Ti₂AlC MAX phase; HSE06; DOS within ~0.4 eV of E_F: 0.270 states/eV per atom
PdPtCu₅ (space group No. 8); r2SCAN; DOS within ~0.4 eV of E_F: 0.346 states/eV per atom